Simulation summary

| formula | case | method | remark | result |
|---|---|---|---|---|
| a free-standing (001) film of 6 cation layers cut from polar orthorhombic (Pca21) HfO2 | polar axis c, with 1 H2O taken up on each face per 26 Å² cell, faces named by its polarization as cut | HSE06 on r²SCAN+rVV10 geometries | not checked against measurements; the film left that phase as it relaxed, and what it became depends on the search; sensitive to the arrangement of H; the k-mesh can miss a band edge | depth of the conduction band minimum below the vacuum level of the positive polar face 1.56 eV |
| slab model of the orthorhombic Pca21 Hf0.5Zr0.5O2 (100) surface (free-standing, 6 cation layers) | P ∥ c, Hf/Zr ordered in alternate planes, both faces terminated by 1 × (2 N for 3 O) per 26 Å² cell | HSE06 on r²SCAN+rVV10 geometries | not checked against measurements; the k-mesh can miss a band edge | depth of the conduction band minimum below the vacuum level of the positive polar face 3.28 eV |
| unsupported (110) slab of rutile TiO2 (space group P42/mnm) containing 6 cation layers | 1 La_Ti and 1 H_i in a bare 2×1 cell of 38 Å², dopants in the first subsurface cation layer | one-shot HSE06 on r²SCAN+rVV10 orbitals and geometries | not checked against measurements; one-shot gaps come out too wide in this compound; the k-mesh can miss a band edge | electron affinity E_ea of the film face nearer the dopant atoms 4.82 eV; χ (surface far from the dopants) 4.34 eV; computed band gap (counting any surface states) 3.9 eV |